First-principles data

With PET-OMAD-S (machine-learned potential), we obtain for Al3In2AsP4 (space group R3m, No. 160) a C44 of 29.60 GPa, a Poisson's ratio from the Hill-averaged bulk and shear moduli of 0.294, a hardness (Vickers, empirical estimate) of 5.189 GPa, a longitudinal sound speed in the polycrystalline material of 5.635 km s⁻¹, a polycrystalline transverse sound velocity of 3.046 km s⁻¹ and a θD from elastic constants of 356.7 K.

Calculations on In6NP5 (space group P3m1, No. 156) with PET-MAD-S 1.6 (machine-learned potential) yield a C44 of 28.48 GPa, a Poisson's ratio from the Hill-averaged bulk and shear moduli of 0.300, a hardness (Vickers, empirical estimate) of 4.909 GPa, a longitudinal sound speed in the polycrystalline material of 4.788 km s⁻¹, a polycrystalline transverse sound velocity of 2.558 km s⁻¹ and a θD from elastic constants of 295.4 K.

With HSE, we obtain for RuGaGe (space group F-43m) a C44 of 26.28 GPa, a Poisson's ratio from the Hill-averaged bulk and shear moduli of 0.434, a longitudinal sound speed in the polycrystalline material of 4.611 km s⁻¹, a polycrystalline transverse sound velocity of 1.572 km s⁻¹ and a θD from elastic constants of 208.9 K.

With PET-OMAD-S (machine-learned potential), we obtain for Mg2Na2PAs (space group P4mm, No. 99) a C44 of 14.78 GPa, a Poisson's ratio from the Hill-averaged bulk and shear moduli of 0.259, a longitudinal sound speed in the polycrystalline material of 4.978 km s⁻¹, a polycrystalline transverse sound velocity of 2.839 km s⁻¹ and a θD from elastic constants of 335.3 K.

Calculations on ZnYAs (space group P-6m2, No. 187) with PET-OMat-S (machine-learned potential) yield a C44 of 50.36 GPa, a Poisson's ratio from the Hill-averaged bulk and shear moduli of 0.316, a longitudinal sound speed in the polycrystalline material of 4.249 km s⁻¹, a polycrystalline transverse sound velocity of 2.204 km s⁻¹ and a θD from elastic constants of 269.1 K.

With PET-OMat-S (machine-learned potential), we obtain for RhNaSe2 (space group P-3m1, No. 164) a C44 of 21.67 GPa, a Poisson's ratio from the Hill-averaged bulk and shear moduli of 0.279, a longitudinal sound speed in the polycrystalline material of 4.098 km s⁻¹, a polycrystalline transverse sound velocity of 2.269 km s⁻¹ and a θD from elastic constants of 272.6 K.

Calculations on InScLu2O (space group P4/mmm, No. 123) with MACE-MPA-0 (machine-learned potential) yield a C44 of 73.05 GPa, a Poisson's ratio from the Hill-averaged bulk and shear moduli of 0.220, a longitudinal sound speed in the polycrystalline material of 4.302 km s⁻¹, a polycrystalline transverse sound velocity of 2.579 km s⁻¹ and a θD from elastic constants of 312.7 K.

Calculations on AlNaSbH (space group P6_3mc, No. 186) with PET-OMat-S (machine-learned potential) yield a C44 of 11.99 GPa, a Poisson's ratio from the Hill-averaged bulk and shear moduli of 0.206, a longitudinal sound speed in the polycrystalline material of 4.015 km s⁻¹, a polycrystalline transverse sound velocity of 2.443 km s⁻¹ and a θD from elastic constants of 283.3 K.